- hydroxylated monoclinic HfO2(-111) with 2.3×10¹⁴ cm⁻² terminal and 2.3×10¹⁴ cm⁻² bridging OH groups, reaction O-H* + VCl4 → O-VCl3* + HCl (first ligand exchange), 1.31 nm² cell: rev-vdW-DF2//r2SCAN+rVV10 (remark: r2SCAN+rVV10 missed its lab check on barriers; a higher saddle may lie on the way; a lower path may exist; no saddle was found; other bonds change too; the path ends above the lowest product, and the step's own rise may be far lower) effective energy barrier including the desorption step (largest climb from any state to any later state) 1.75 eV
- (11-20) facet of α-AlF3, ligand transfer F* + SiHCl(CH3)2 → Cl* + SiHF(CH3)2, which hands Cl to a top Al atom (originally bonded to 5 F), 1.39 nm² cell: r2SCAN+rVV10 (remark: this method missed its lab check on barriers; a lower path may exist; a more strongly bound state lies off this path; the ligand ends on another atom) overall activation barrier including product desorption (maximum energy increase from any state to a subsequent one) 0.93 eV
- amorphous Al2O3 with 7.2×10¹⁴ F atoms/cm², ligand transfer F* + Al(C2H5)3 → C2H5* + AlF(C2H5)2, which hands C2H5 to a top Al atom (originally bonded to 2 O and 2 F), 1.11 nm² cell: RPBE//r2SCAN+rVV10 (remark: r2SCAN+rVV10 missed its lab check on barriers; a higher saddle may lie on the way; a more strongly bound state lies off this path; one patch of a glass that a learned potential made; the surface is metastable, as it has a lower form) overall activation barrier including product desorption (maximum energy increase from any state to a subsequent one) 0.60 eV
- β-phase Si3N4(0001) with mixed surface termination, 6.0 NH2 plus 6.0 NH per nm², etch step (*N)2(*NH)Si(NH2) + HF(g) + HF(g) → (*N)(*NH)SiF(NH2) + *NH + HF(g) (HF breaking the Si-N back bond (to *N), with a second HF as the proton's relay), 1.50 nm² cell: HSE06-D3(BJ)//r2SCAN+rVV10 (remark: r2SCAN+rVV10 missed its lab check on barriers; a better way to the gas may need less; a higher saddle may lie on the way; the saddle covers only a later part of the step) overall activation barrier including product desorption (maximum energy increase from any state to a subsequent one) 2.16 eV
- clean GaSb(110) surface, etch step *Ga + *SbH2 + HF(g) → *Ga-F + SbH3(g) (HF turning SbH2 into SbH3; once the site has reacted with 2 HF), 1.58 nm² cell: ωB97M-V//r2SCAN+rVV10 (remark: not checked against measurements; a better way to the gas may need less; a higher saddle may lie on the way; the reference surface relaxed to a lower form) overall activation barrier including product desorption (maximum energy increase from any state to a subsequent one) 1.60 eV
- N diffusion into the stepped Mo(321) surface, the most weakly bound atom of an adsorbed layer of 10.8 N atoms/nm² (6 per cell), with the others left on the surface, from its most stable site up to 2.15 Å deep to that 2.15 to 4.3 Å deep: r2SCAN+rVV10 on rescaled rev-vdW-DF2 geometries (remark: not checked against measurements; metastable, as a structure with another adatom moved lies lower; a whole plane shifted sideways, so it may depend on the slab's size) overall energy barrier without zero-point correction 1.93 eV
- silanol-terminated SiO2(101) in the α-cristobalite structure, α_OH = 4.9 OH/nm² (single silanols only), reaction O-SiH2(NHtBu)* + OH → O-SiH2(OH)* + NHtBu (ligand's substitution by a radical; following O-H* + SiH2(NHtBu)2 → O-SiH2(NHtBu)* + tBuNH2; the grafted Si is bonded to one O of the surface), 1.63 nm² cell: rev-vdW-DF2//r2SCAN+rVV10 (remark: not checked against measurements; no saddle was found) effective energy barrier including the desorption step (largest climb from any state to any later state) 0.89 eV
- clean TiN(100) surface, etch step *NH2 + *NH → *N + NH3(g) (NH3 forming from NH2 and a neighbouring NH; once the site has reacted with 3 HF), 1.16 nm² cell: r2SCAN+rVV10 (remark: not checked against measurements; a better way to the gas may need less; a higher saddle may lie on the way; the initial surface may have a lower form; the reference surface relaxed to a lower form; the saddle covers only a later part of the step) overall activation barrier including product desorption (maximum energy increase from any state to a subsequent one) 1.62 eV